formula & symmetry & system & method & remark & result & experimental value \\
\hline
monoclinic K$_2$W$_2$O$_7$ & P2$_1$/c, No. 14 & (010) slab, 6.9 Å film & MACE-MPA-0 (machine-learned potential) & doubtful & surface energy per unit area 0.25 J/m² & - \\
orthorhombic Cd$_2$HgSSe$_2$ & Cmc2$_1$, No. 36 & (010) slab, 11.0 Å film & sX-LDA & doubtful: it includes the strain energy of another functional's geometry & surface energy per unit area 0.36 J/m² & - \\
triclinic Ta$_3$WTi$_2$C$_6$ & P$\bar{1}$, No. 2 & - & HSE03+SOC & - & density of states within about 0.4 eV of the Fermi energy 0.291 states/eV per atom & - \\
tetragonal Sr$_2$SnO$_4$ & P4$_2$/ncm, No. 138 & chromium-on-tin substitution, 1 in 4 & DD-RSH-CAM & - & theoretical occupied-unoccupied gap 4.843 eV; M$_{tot}$ per cell 2 μB; largest local spin magnetic moment μ$_{spin}$ 1.903 μB & - \\
PdZn5 & - & (010) film, about 12 Å thick, with Cd for the outermost Zn & r2SCAN & - & density of states within about 0.2 eV of the Fermi energy 0.269 states/eV per atom & - \\
orthorhombic Ga$_5$Al$_2$N$_7$ & Imm2, No. 44 & - & PBEsol & - & theoretical max. energy gap near E$_F$ 2.118 eV; theoretical occupied-unoccupied gap 2.118 eV & - \\
Ca2AsH & P4/nmm & (100) surface, 8.7 Å film & MACE-MPA-0 (machine-learned potential) & - & surface energy per unit area 0.62 J/m² & - \\
hexagonal Nb$_2$CrFe$_3$ & P6$_3$/mmc, No. 194 & - & MACE-MPA-0 (machine-learned potential) & - & incompressibility 166 GPa & - \\
cubic Rb$_2$LiInF$_6$ & Fm$\bar{3}$m, No. 225 & strontium-on-rubidium substitution, 1 in 8 & LDA & - & theoretical max. energy gap near E$_F$ 5.034 eV; theoretical occupied-unoccupied gap 0.000 eV & - \\
Zn2Si2PSbAs2 & C2 & - & PBEsol & - & incompressibility 73 GPa & - \\
orthorhombic Y$_5$Co$_2$Si & Fmmm, No. 69 & calcium-on-yttrium substitution (5-fold site), 1 in 20 & r2SCAN & - & density of states within about 0.4 eV of the Fermi energy 0.903 states/eV per atom & - \\
scheelite-type BaWO$_4$ & - & indium-on-tungsten substitution, 1 in 8 & r2SCAN & - & length of lattice vector a 5.679 angstrom; lattice constant c 12.71 angstrom; average distance from the impurity site to the 4 nearest atoms 2.048 angstrom; volumetric strain based on volume per atom 1.441 % & - \\
V2RuIrRh8 & C2/m & - & r2SCAN & - & incompressibility 284 GPa & - \\
monoclinic NbMn$_2$S$_6$ & C2/m, No. 12 & - & PBEsol+DMFT & - & maximum long-time d-shell magnetic moment in the paramagnetic phase 2.697 μB; maximum instantaneous local moment of a d shell 3.024 μB & - \\
Cs4HF3 & Pm-3m & - & PBEsol & - & theoretical max. energy gap near E$_F$ 2.660 eV; theoretical occupied-unoccupied gap 2.660 eV & - \\
Y2Pt5Si2 & P4/mmm & Ti substituting for Y (12-fold site), 1 in 8 & HSE06 & doubtful: it includes the strain energy of another functional's geometry & substitution energy E$_{sub}$ 1.39 eV & - \\
B-Nb$_2$O$_5$ & C2/c, No. 15 & lanthanum-on-niobium substitution, 1 in 8 & LDA & - & theoretical occupied-unoccupied gap 0.336 eV & - \\
monoclinic Zr$_4$Se$_2$Te$_3$S$_3$ & Cm, No. 8 & - & HSE06+D3(BJ) & - & theoretical bandgap 0.44 eV & - \\
RuGaO$_4$ & - & thin film exposing the (001) face, about 8 Å thick ({101} on the underlying tetragonal axes), with S for the outermost O & PBEsol & - & nearest-neighbor distance averaged over all atoms 1.953 angstrom; separation of the outermost nuclei along the surface normal 8.040 angstrom; minimum distance d$_{min}$ from a substitution site to any atom in the rest of the slab 2.202 angstrom & - \\
orthorhombic FrNaS & Cmcm, No. 63 & - & DD-PBE0 & - & theoretical bandgap 2.80 eV & - \\
tetragonal La$_2$RuAgC & P4/mmm, No. 123 & cadmium-on-silver substitution, 1 in 6 & r2SCAN & - & density of states within about 0.4 eV of the Fermi energy 0.493 states/eV per atom & - \\
tetragonal V$_2$Pt$_9$Ag & P4/mmm, No. 123 & neutral platinum vacancy (site 2 of 4), 24-atom cell & PBEsol+DMFT & - & maximum long-time d-shell magnetic moment in the paramagnetic phase 0.706 μB; maximum instantaneous local moment of a d shell 1.988 μB & - \\
dolomite-type CaB$_2$SnO$_6$ & - & neutral calcium vacancy, 40-atom cell & r2SCAN & - & M$_{tot}$ per cell 2 μB; largest local spin magnetic moment μ$_{spin}$ 0.130 μB & - \\
CdGeP$_2$ chalcopyrite & - & fluorine-on-phosphorus substitution, 1 in 16 & TPSSh & - & theoretical max. energy gap near E$_F$ 1.048 eV; theoretical occupied-unoccupied gap 1.048 eV & undoped CdGeP2 (chalcopyrite, I-42d): band gap = 1.8 eV (298 K) \\
monoclinic YSc$_4$In$_3$N$_8$ & Pm, No. 6 & neutral nitrogen vacancy (site 2 of 8), 32-atom cell & r2SCAN & - & mean outward relaxation of the nearest neighbours around the defect 0.022 angstrom; maximum host-atom displacement 0.413 angstrom & - \\
Ta3Mo3C4N2 & P2 & - & LDA & doubtful: it includes the strain energy of another functional's geometry & mixing energy relative to TaMoN$_2$ and TaMoC$_2$ in the Pmm2 structure -110.9 meV atom⁻¹ & - \\
cubic SrCaGe & F$\bar{4}$3m, No. 216 & (110) slab, 7.8 Å film & PBEsol & doubtful & electron work function 3.23 eV & - \\
Bi$_2$O$_2$BrI & - & neutral bismuth-on-iodine antisite in a sheet, 24-atom cell & LDA & doubtful & electron work function 5.91 eV & - \\
Ti3WMo2B4 & Amm2 & neutral N interstitial, 30-atom cell, from the pure elements & PBEsol & - & energy of formation -0.33 eV & - \\
monoclinic Zr$_2$Pt$_2$Ga & C2/c, No. 15 & (010) slab, 8.4 Å film & HSE12 & - & theoretical bandgap 0.00 eV & - \\
orthorhombic TaRu$_6$Ga$_5$ & Cmmm, No. 65 & (010) slab, 12.8 Å film & r2SCAN & - & density of states within about 0.2 eV of the Fermi energy 0.766 states/eV per atom & - \\
Ag2In9Pb & P1 & middle pair & MACE-MPA-0 (machine-learned potential) & - & pair association energy (negative favors association) -0.031 eV & - \\